{"compound": "MnPt2Ni9", "space_group": "P-3m1", "method": "DFT-PBEsol", "net spin moment [μB/atom]": 0.80}
{"compound": "CoCuInBi", "space_group": "Pmc21", "system": "(110) surface, 9.7 Å film", "method": "DFT-PBEsol", "electron work function [eV]": 4.14}
{"compound": "InBiS₂", "space_group": "C2/m, #12", "system": "(0 1 0) surface plane, 5.6 Å thin film", "method": "DFT (LDA)", "remark": "doubtful: it includes the strain energy of another functional's geometry", "E_surf [J/m²]": 0.52}
{"compound": "ZnGa4As4S", "space_group": "R3m", "system": "(11-20) surface, 6.0 Å film", "method": "HISS+SOC", "remark": "doubtful: it includes the strain energy of another functional's geometry", "E_surf [J/m²]": 0.76}
{"compound": "Pd₅Au₂Ag", "space_group": "Pbam, #55", "system": "neutral palladium vacancy (site 3 of 3), 32 atoms per supercell, pure elements as reference", "method": "OFR2", "remark": "doubtful: it includes the strain energy of another functional's geometry", "defect formation energy [eV]": 1.24}
{"compound": "Pd5Au2Zn2", "space_group": "C2/m", "system": "(010) surface, 7.9 Å film", "method": "DFT-r2SCAN", "remark": "doubtful", "N(E) within ~0.2 eV of E_F [states/eV per atom]": 0.364}
{"compound": "ordered In₀.₅Ga₀.₅Se", "space_group": "P1̄, #2", "method": "DFT (LDA)", "remark": "doubtful: it includes the strain energy of another functional's geometry", "heat of formation [eV per atom]": -0.44}
{"compound": "Pt₂Cu", "system": "(0001) slab, thickness of about 13 Å, with substitution of the outermost Pt by Ni", "method": "DFT-PBEsol", "N(E) within ~0.2 eV of E_F [states/eV per atom]": 1.484, "spin polarization near the Fermi level [%]": -61.72, "max. atomic spin moment m_s [μ_B]": 0.601}
{"compound": "CrMn₂Ni", "space_group": "Fm3̄m, #225", "method": "MEAM (force field)", "V/N [Å³ per atom]": 11.9}
{"compound": "In₅AlN₃As₃", "space_group": "P31m, #157", "method": "DFT-HSE06", "remark": "doubtful: it includes the strain energy of another functional's geometry", "heat of formation [eV per atom]": 0.01}
{"compound": "ordered Ga₀.₅Al₀.₅As", "space_group": "Imm2, #44", "system": "(1 0 0) surface plane, 9.3 Å thin film", "method": "DFT (LDA)", "electron work function [eV]": 4.86}
{"compound": "ScZr₈", "system": "(101̄0) slab, ~7 Å thick ({11-20} of the parent hexagonal lattice), outermost Zr replaced by Hf", "method": "mBEEF", "theoretical energy gap [eV]": 0.00}